Calculations on a neutral In-on-Bi antisite in InBi [I4/m] (24-atom cell) with r2SCAN yield a density of states within about 0.4 eV of the Fermi level of 0.505 states/eV per atom.
With r2SCAN+D3(BJ)-ATM, we obtain for the Tl_Hg defect in trigonal ZnHgMgSe3 [#156] (1 in every 4 substituted) a substitution energy of 0.53 eV.
Calculations on the (001) surface of VCoSi [Pnma] (13.5 Å film) with PBEsol yield a density of states within about 0.2 eV of the Fermi level of 1.005 states/eV per atom.
Calculations on rhombohedral Ag3K3Sb2 [#166] with vdW-DF3-opt2 (remark: doubtful) yield a hole mass (harmonic mean over directions) of 0.550 m_e.
With PBEsol, we obtain for hexagonal RuNbGe [#187] a lowest optical phonon at the zone centre (negative if imaginary) of 116.3 cm⁻¹.
Calculations on a two-dimensional crystal of monoclinic ordered Sb2S0.5Te2.5 [#8] (3-layer slab) with HLE17 (remark: doubtful) yield an electron affinity of 5.17 eV.
Calculations on the Fe_Al defect in B2 cobalt aluminide [#221] (1 in every 16 substituted) with PBEsol yield a lattice constant a of 2.829 Å, a mean distance from the doped site to its 8 nearest neighbours of 2.434 Å and a change in volume per atom of -0.134 %.
With r2SCAN, we obtain for monoclinic Hg2CdTe3 [#9] a volume of 35.4 Å³ per atom.